compound, symmetry, case, theory, remark, DMFT plasma energy from the partial conductivity sum rule with a cutoff of 0.5 eV [eV]
TbMn6Ge6, P6/mmm, -, "r²SCAN+DMFT at 600 K with a fixed double counting, paramagnetic, from the conductivity under 0.5 eV", -, 3.50
LuFe2, P63/mmc, -, "r²SCAN+DMFT at 600 K with a fixed double counting, paramagnetic, from the conductivity under 0.5 eV", -, 4.21
Ho2Fe2Si2C, C2/m, -, "r²SCAN+DMFT at 600 K with a fixed double counting, paramagnetic, from the conductivity under 0.5 eV", -, 2.73
HoFe3B2, P6/mmm, "double counting: fixed, bands: r2scan, kelvin: 600, wavelength: 5000", "r²SCAN+DMFT at 600 K with a fixed double counting, paramagnetic, from the conductivity under 0.5 eV", -, 4.56
Ca2NiO4, I4/mmm, -, "r²SCAN+DMFT at 600 K with no U on the anions, paramagnetic, from the conductivity under 0.5 eV", -, 3.07
CeFe2Ga8, Pbam, -, "r²SCAN+DMFT at 600 K with a fixed double counting and no 4f levels on trivalent Ce, paramagnetic, from the conductivity under 0.5 eV", -, 3.12
CeFe2Al8, Pbam, "u: 9.0, j: 0.95, double counting: fixed, bands: r2scan, kelvin: 600, wavelength: 5000", "r²SCAN+DMFT at 600 K with U = 9 eV, J = 0.95 eV, a fixed double counting and no 4f levels on trivalent Ce, paramagnetic, from the conductivity under 0.5 eV", -, 3.24
calcium nickel nitride, P42/mmc, -, "r²SCAN+DMFT at 600 K with no U on the anions, paramagnetic, from the conductivity under 0.5 eV", -, 3.80
Co3GaAl3, R-3m, -, "r²SCAN+DMFT at 600 K with a fixed double counting, paramagnetic, from the conductivity under 0.5 eV", -, 4.72
Zr2TiN2, Immm, "double counting: following, bands: r2scan, kelvin: 600, wavelength: 633", "r²SCAN+DMFT at 600 K with no U on the anions, paramagnetic, from the conductivity under 0.5 eV", -, 4.70
gamma-Ti3O5, C2/c, -, "r²SCAN+DMFT at 600 K with no U on the anions, paramagnetic, from the conductivity under 0.5 eV", -, 2.63
NiTi6N4, Cmcm, -, "r²SCAN+DMFT at 600 K with no U on the anions, paramagnetic, from the conductivity under 0.5 eV", -, 4.00
Magnéli phase tetravanadium heptoxide, -, "double counting: fixed, bands: r2scan, kelvin: 600, wavelength: 633", "r²SCAN+DMFT at 600 K with no U on the anions and a fixed double counting, paramagnetic, from the conductivity under 0.5 eV", "as a metal, which may be false", 2.43
ThFe2Ge2, I4/mmm, -, "r²SCAN+DMFT at 600 K with a fixed double counting, paramagnetic, from the conductivity under 0.5 eV", -, 3.35
HoFe4B, P6/mmm, -, "r²SCAN+DMFT at 600 K with a fixed double counting, paramagnetic, from the conductivity under 0.5 eV", -, 4.37
Mn7InN2, P4/mmm, -, "r²SCAN+DMFT at 600 K with no U on the anions and a fixed double counting, paramagnetic, from the conductivity under 0.5 eV", -, 3.23